Si0.744N0.256:H glass (10 at.% H, density 2.348 g/cm³) by r2SCAN+rVV10 (remark: a learned potential made the glass) → harmonic heat capacity (500 K) 0.932 J/(g K), harmonic heat capacity (600 K) 0.977 J/(g K)
Hf17.6Mg15.3Zr6.3O56.6N4.3 glass by r2SCAN+rVV10 (remark: a learned potential made the glass) → harmonic heat capacity (100 K) 0.144 J/(g K), harmonic heat capacity (150 K) 0.225 J/(g K), harmonic heat capacity (200 K) 0.290 J/(g K), harmonic heat capacity (250 K) 0.338 J/(g K), harmonic heat capacity (300 K) 0.373 J/(g K), harmonic heat capacity (400 K) 0.417 J/(g K)
Zr/Hf-doped In2O3 glass (12 cation % Zr and 8 cation % Hf) by r2SCAN+rVV10 (remark: a learned potential made the glass) → harmonic heat capacity (100 K) 0.162 J/(g K), harmonic heat capacity (150 K) 0.235 J/(g K), harmonic heat capacity (200 K) 0.291 J/(g K), harmonic heat capacity (250 K) 0.331 J/(g K), harmonic heat capacity (300 K) 0.360 J/(g K), harmonic heat capacity (400 K) 0.395 J/(g K)
indium-germanium-tellurium glass (15 at.% In, 27 at.% Ge and 58 at.% Te) by r2SCAN+rVV10 (remark: a learned potential made the glass) → harmonic heat capacity (100 K) 0.181 J/(g K), harmonic heat capacity (150 K) 0.202 J/(g K), harmonic heat capacity (200 K) 0.212 J/(g K), harmonic heat capacity (250 K) 0.216 J/(g K), harmonic heat capacity (300 K) 0.219 J/(g K), harmonic heat capacity (400 K) 0.221 J/(g K)
La-Hf-Al-O glass (cation ratio La:Hf:Al = 46:31:23) by r2SCAN+rVV10 (remark: a learned potential made the glass) → harmonic heat capacity (500 K) 0.393 J/(g K), harmonic heat capacity (600 K) 0.405 J/(g K)
Ge-Pb-O glass (cation ratio Ge:Pb = 50:50) by r2SCAN+rVV10 (remark: a learned potential made the glass) → harmonic heat capacity (500 K) 0.342 J/(g K), harmonic heat capacity (600 K) 0.352 J/(g K)
Al18.7Si9Zr5.2Hf4.5O57N5.6 glass by r2SCAN+rVV10 (remark: a learned potential made the glass) → harmonic heat capacity (100 K) 0.184 J/(g K), harmonic heat capacity (150 K) 0.300 J/(g K), harmonic heat capacity (200 K) 0.399 J/(g K), harmonic heat capacity (250 K) 0.479 J/(g K), harmonic heat capacity (300 K) 0.543 J/(g K), harmonic heat capacity (400 K) 0.632 J/(g K)
glassy nickel-iridium-aluminum-phosphorus (36 at.% Ni, 28 at.% Ir, 20 at.% Al and 16 at.% P) by DFT-r2SCAN (remark: a learned potential made the glass) → harmonic heat capacity (100 K) 0.156 J/(g K), harmonic heat capacity (150 K) 0.207 J/(g K), harmonic heat capacity (200 K) 0.236 J/(g K), harmonic heat capacity (250 K) 0.253 J/(g K), harmonic heat capacity (300 K) 0.264 J/(g K), harmonic heat capacity (400 K) 0.275 J/(g K)
P/Al-doped SiO2 glass (15 cation % P and 6 cation % Al) by r2SCAN+rVV10 (remark: a learned potential made the glass; the cells have voids) → harmonic heat capacity (100 K) 0.259 J/(g K), harmonic heat capacity (150 K) 0.409 J/(g K), harmonic heat capacity (200 K) 0.536 J/(g K), harmonic heat capacity (250 K) 0.642 J/(g K), harmonic heat capacity (300 K) 0.733 J/(g K), harmonic heat capacity (400 K) 0.872 J/(g K)
Ti-La-O glass (cation ratio Ti:La = 75:25) by r2SCAN+rVV10 (remark: a learned potential made the glass) → harmonic heat capacity (100 K) 0.211 J/(g K), harmonic heat capacity (150 K) 0.326 J/(g K), harmonic heat capacity (200 K) 0.416 J/(g K), harmonic heat capacity (250 K) 0.484 J/(g K), harmonic heat capacity (300 K) 0.533 J/(g K), harmonic heat capacity (400 K) 0.597 J/(g K)
Mg-doped SiO2 glass (5 cation % Mg) by r2SCAN+rVV10 (remark: a learned potential made the glass) → harmonic heat capacity (100 K) 0.262 J/(g K), harmonic heat capacity (150 K) 0.414 J/(g K), harmonic heat capacity (200 K) 0.541 J/(g K), harmonic heat capacity (250 K) 0.648 J/(g K), harmonic heat capacity (300 K) 0.739 J/(g K), harmonic heat capacity (400 K) 0.878 J/(g K)
silicon-arsenic-tellurium-selenium glass (24 at.% Si, 30 at.% As, 26 at.% Te and 20 at.% Se) by r2SCAN+rVV10 (remark: a learned potential made the glass) → harmonic heat capacity (100 K) 0.199 J/(g K), harmonic heat capacity (150 K) 0.243 J/(g K), harmonic heat capacity (200 K) 0.268 J/(g K), harmonic heat capacity (250 K) 0.283 J/(g K), harmonic heat capacity (300 K) 0.293 J/(g K), harmonic heat capacity (400 K) 0.303 J/(g K)
Hf-Sc-Al-O glass (cation ratio Hf:Sc:Al = 58:23:19) by r2SCAN+rVV10 (remark: a learned potential made the glass) → harmonic heat capacity (100 K) 0.135 J/(g K), harmonic heat capacity (150 K) 0.209 J/(g K), harmonic heat capacity (200 K) 0.269 J/(g K), harmonic heat capacity (250 K) 0.315 J/(g K), harmonic heat capacity (300 K) 0.348 J/(g K), harmonic heat capacity (400 K) 0.392 J/(g K)
amorphous Fe63P18Si14B5 by DFT-r2SCAN (remark: a learned potential made the glass) → harmonic heat capacity (100 K) 0.246 J/(g K), harmonic heat capacity (150 K) 0.354 J/(g K), harmonic heat capacity (200 K) 0.418 J/(g K), harmonic heat capacity (250 K) 0.457 J/(g K), harmonic heat capacity (300 K) 0.482 J/(g K), harmonic heat capacity (400 K) 0.510 J/(g K)
Si23.6La10.2Al6.9O32.7N26.7 glass by r2SCAN+rVV10 (remark: a learned potential made the glass) → harmonic heat capacity (100 K) 0.183 J/(g K), harmonic heat capacity (150 K) 0.286 J/(g K), harmonic heat capacity (200 K) 0.374 J/(g K), harmonic heat capacity (250 K) 0.446 J/(g K), harmonic heat capacity (300 K) 0.506 J/(g K), harmonic heat capacity (400 K) 0.593 J/(g K)
B-Ca-Al-O glass (cation ratio B:Ca:Al = 56:38:6) by r2SCAN+rVV10 (remark: a learned potential made the glass) → harmonic heat capacity (500 K) 1.03 J/(g K), harmonic heat capacity (600 K) 1.09 J/(g K)
Al36Si4.9O49.6N9.5 glass by r2SCAN+rVV10 (remark: a learned potential made the glass) → harmonic heat capacity (500 K) 1.01 J/(g K), harmonic heat capacity (600 K) 1.06 J/(g K)
Ti-La-Al-O glass (cation ratio Ti:La:Al = 40:34:26) by r2SCAN+rVV10 (remark: a learned potential made the glass) → harmonic heat capacity (500 K) 0.590 J/(g K), harmonic heat capacity (600 K) 0.612 J/(g K)
amorphous Si44Te56 by r2SCAN+rVV10 (remark: a learned potential made the glass) → harmonic heat capacity (100 K) 0.179 J/(g K), harmonic heat capacity (150 K) 0.218 J/(g K), harmonic heat capacity (200 K) 0.243 J/(g K), harmonic heat capacity (250 K) 0.259 J/(g K), harmonic heat capacity (300 K) 0.269 J/(g K), harmonic heat capacity (400 K) 0.281 J/(g K)
glassy magnesium-zinc-silver (70 at.% Mg, 27 at.% Zn and 3 at.% Ag) by DFT-r2SCAN (remark: a learned potential made the glass) → harmonic heat capacity (100 K) 0.419 J/(g K), harmonic heat capacity (150 K) 0.526 J/(g K), harmonic heat capacity (200 K) 0.577 J/(g K), harmonic heat capacity (250 K) 0.604 J/(g K), harmonic heat capacity (300 K) 0.620 J/(g K), harmonic heat capacity (400 K) 0.636 J/(g K)
Ti-doped Al2O3 glass (24 cation % Ti) by r2SCAN+rVV10 (remark: a learned potential made the glass) → harmonic heat capacity (100 K) 0.219 J/(g K), harmonic heat capacity (150 K) 0.388 J/(g K), harmonic heat capacity (200 K) 0.536 J/(g K), harmonic heat capacity (250 K) 0.655 J/(g K), harmonic heat capacity (300 K) 0.749 J/(g K), harmonic heat capacity (400 K) 0.875 J/(g K)
Si-Al-Hf-O glass (cation ratio Si:Al:Hf = 36:35:29) by r2SCAN+rVV10 (remark: a learned potential made the glass) → harmonic heat capacity (100 K) 0.166 J/(g K), harmonic heat capacity (150 K) 0.262 J/(g K), harmonic heat capacity (200 K) 0.343 J/(g K), harmonic heat capacity (250 K) 0.409 J/(g K), harmonic heat capacity (300 K) 0.461 J/(g K), harmonic heat capacity (400 K) 0.535 J/(g K)
glassy iron-niobium-gallium-boron (56 at.% Fe, 20 at.% Nb, 11 at.% Ga and 13 at.% B) by DFT-r2SCAN (remark: a learned potential made the glass) → harmonic heat capacity (500 K) 0.404 J/(g K), harmonic heat capacity (600 K) 0.410 J/(g K)
glassy molybdenum-nickel (65 at.% Mo and 35 at.% Ni) by DFT-r2SCAN (remark: a learned potential made the glass) → harmonic heat capacity (100 K) 0.182 J/(g K), harmonic heat capacity (150 K) 0.235 J/(g K), harmonic heat capacity (200 K) 0.260 J/(g K), harmonic heat capacity (250 K) 0.274 J/(g K), harmonic heat capacity (300 K) 0.282 J/(g K), harmonic heat capacity (400 K) 0.290 J/(g K)